Calculations on the model's 2 Ta atoms bonded to five N and three O in the electrode in a stack of TaN(001)/a-HfO₂/TaN(001) MIM structure with 4.8 added oxygen atoms per nm² with PBEsol on r2SCAN geometries (remark: atoms' shifts narrowly missed their lab check; one small model of the interface; the stack has a lower, rebuilt form) yield an average initial-state Ta 4f chemical shift from the mean binding energy in the electrode interior of 0.93 eV, a lower end of the range of initial-state Ta 4f XPS shifts relative to the mean line within the electrode of 0.81 eV and a maximum initial-state ΔE_B(Ta 4f) relative to the mean E_B inside the electrode of 1.04 eV.
With PBEsol on r2SCAN geometries, we obtain for the model's 23 Ta atoms bonded to five C and one O in the electrode in a stack of TaC(001)/monoclinic HfO₂(001)/TaC(001) (remark: atoms' shifts narrowly missed their lab check; one small model of the interface) an average initial-state Ta 4f chemical shift from the mean binding energy in the electrode interior of 0.06 eV, a lower end of the range of initial-state Ta 4f XPS shifts relative to the mean line within the electrode of -0.06 eV and a maximum initial-state ΔE_B(Ta 4f) relative to the mean E_B inside the electrode of 0.18 eV.